Task: estimate the r2SCAN+rVV10 result for Rb2Nb2P2S11 (space group P21/m).
Answer: formation energy from the elements -0.94 eV atom⁻¹

Q: What does r2SCAN+U give for LuCr₂O₇ (space group P1, No. 1)?
A: The formation energy from the elements is -2.23 eV atom⁻¹.

Q: What does GGA-PBE give for Nb₃IrB₄ (space group Pmmm, No. 47)?
A: The formation energy from the elements is -0.71 eV atom⁻¹.

Q: What does r²SCAN give for Fe₂Sc₂F₁₃ (space group P4̄, No. 81)?
A: The formation energy from the elements is -3.17 eV atom⁻¹.

Q: What does r²SCAN give for Pd₆CuZn₂Tl (space group P4/nmm, No. 129)?
A: The formation energy from the elements is -0.39 eV atom⁻¹.

Task: estimate the r²SCAN result for Sr₂CoTiO₆ (space group P4/mbm, No. 127).
Answer: formation energy from the elements -2.69 eV atom⁻¹

Q: What does r²SCAN give for YBiThO₆ (space group P1, No. 1)?
A: The formation energy from the elements is -2.75 eV atom⁻¹.

Task: estimate the r2SCAN+U result for trivanadium heptoxide (V₃O₇) (space group P1̄, No. 2).
Answer: formation energy from the elements -2.27 eV atom⁻¹
Measurements on V3O7 (C2/c) find a formation enthalpy of -2327.9 kJ/mol, or -2.4127 eV/atom (298 K).

Task: estimate the r2SCAN+U result for TlNiF₆ (space group P1̄, No. 2).
Answer: formation energy from the elements -1.91 eV atom⁻¹

Task: estimate the r²SCAN result for NiRuGa₂ (space group Fm3̄m, No. 225).
Answer: formation energy from the elements -0.35 eV atom⁻¹

Task: estimate the HSEsol result for Tl₂CdGeTe₄ (space group I4̄2m, No. 121).
Answer: formation energy from the elements -0.31 eV atom⁻¹

Task: estimate the r2SCAN+U result for K₂LiVF₆ (space group Fm3̄m, No. 225).
Answer: formation energy from the elements -3.23 eV atom⁻¹